r²SCAN gives marcasite iron disulfide a formation energy of -0.52 eV/atom. In experiments on it, the formation enthalpy is -169.4 kJ/mol (marcasite, 298 K).